With DFT-HSE06, we obtain for SnInZnN₃ (space group Cm) a calculated band gap Eg of 0.75 eV.
Calculations on BaZnO2 (space group Fd-3m) with r2SCANh yield a calculated band gap Eg of 1.20 eV.
With HSE06+D3, we obtain for MgSr₂Br₆ (space group R-3) a calculated band gap Eg of 5.33 eV.
Calculations on TlSr2TaO6 (space group I4/m) with DD-r2SCANH with spin-orbit coupling yield a calculated band gap Eg of 4.64 eV.